[r²SCAN+rVV10//rev-vdW-DF2] the reaction Ru(acac)2* + O* → Ru(CH3C(O)CHC(CH2)O)(acac)* + OH* on Ru(0001), acac: acetylacetonate (remark: this method puts whole depositions too far uphill): reaction energy (each species adsorbed separately) = 0.00 eV